Calculated properties

[PBEsol] ordered AlAs₀.₂Sb₀.₈ in Imm2: atomic volume = 27.9 Å³/atom